First-principles data

At the r2SCAN+U level, the samarium molybdenum oxide SmMoO3 [R3c] shows a ΔHf of -2.89 eV/atom.
According to r2SCAN+rVV10, the chromium thorium sulfide CrThS3 [Pnma] has a ΔHf of -1.77 eV/atom.
According to r²SCAN, the dysprosium palladium silicide DyPd2Si [Pnma] has a ΔHf of -1.02 eV/atom.
According to r²SCAN, Nb3Si2 [P4/mbm] has a ΔHf of -0.70 eV/atom.